First-principles data

bare (0001) face of ruthenium, reaction Ti(NMe2)4 → C8H23N4Ti* + H* (by C-H scission; Ti(NMe2)4 = tetrakis(dimethylamido)titanium) at a full inhibitor layer of bis(dimethylamino)dimethylsilane (bound by SiMe2(NMe2)2 → SiC6H17N2* + ½ H2; 1.9 per nm²), less one molecule per cell,, surface cell area 1.57 nm² by r2SCAN+rVV10 (remark: not checked against measurements) => transition-state energy referenced to the reactants at infinite separation -0.63 eV, surface reaction barrier starting from the adsorbed state 0.56 eV, ΔE$_{TS}$ = E$_{TS}$(with inhibitor) − E$_{TS}$(without inhibitor), best site on each surface 2.72 eV, reaction energy from the separated reactants to the adsorbed products -1.56 eV
reaction of NH$_{3}$ with Hf(OH)$_{3}$–OHf(OH)$_{3}$ (model compound for HfO$_{2}$) that cleaves the Hf–O linkage in aqueous solution, 3 extra explicit H2O, [etchant] = 1 M, incoming ligand coordinates to the metal first by ωB97M-V/SMD//B3LYP-D4 (remark: this method missed its lab check; the metal has fewer neighbors than in many solids, so may react far more easily than its film; the metal may hold too few waters; ωB97M-V's barriers on metals are below measured ones; forms with a further bridge, which can be much lower, were left out) => Δ‡G at 25 °C (greatest increase from the reactants or any preceding local minimum) 68.0 kJ mol⁻¹, log₁₀(k$_{TST}$/s⁻¹) per bond (25 °C, [etchant] = 1 M) 0.9
S occupying Al sites at the coincidence-lattice interface of Al$_{3}$Sc(111) against N-terminated TaN(0001) (WC structure), Γ = 1/0.87 atoms/nm², 1:4 interface supercell, twisted by 0°, TaN lattice strained -1.6% and -1.6% by DFT-PBEsol (remark: not checked against measurements; an idealized interface, with no sites tried inside the TaN) => lowest segregation energy, referenced to a substitutional site in bulk Al$_{3}$Sc (negative values favour segregation) -0.40 eV
amorphous InGaZnO4 (cooled at 3 K/ps), defect-free, quenched sample 7 by HSE06 ΔSCF on r2SCAN geometries (remark: such values missed their lab check; a learned potential made the glass) => change in mean BE(O 1s) − mean BE(In 3d) vs. crystalline In$_{2}$O$_{3}$ 0.12 eV, change in the average O 1s − Ga 2p binding energy difference relative to crystalline β-Ga$_{2}$O$_{3}$ -0.18 eV, change in mean BE(O 1s) − mean BE(Zn 2p) vs. crystalline ZnO -0.20 eV